| Compound | Case | Theory | Remark | N 1s core ionization energy (relative to the vacuum level of the surface with no adsorbate, calibrated using one experimental peak) [eV] | N 1s binding energy shift relative to the substrate peak [eV] | Initial-state N 1s chemical shift referenced to the substrate signal [eV] | N 1s XPS shift due to final-state effects, measured from the substrate's own peak [eV] |
|---|---|---|---|---|---|---|---|
| bare (0001) face of beta-Si3N4 | N atom (in C9H24HfN3; bonded to 2 C and Hf) of the adsorbed product of the step Hf(NEtMe)4 → Hf(NEtMe)3* + NEtMe*, surface concentration Γ = 0.67 nm⁻² | r2SCAN ΔSCF on r2SCAN+rVV10 geometries | its lab check passed, but had no case like this; the surface is metastable, as it has a lower form; the product may have lower forms | 404.52 | 1.89 | 1.81 | 0.08 |